Task: estimate the r2SCAN+rVV10 result for Cu₂HgSiTeS₃ (space group Cm).
Answer: net magnetic moment μ 0.00 μ_B/atom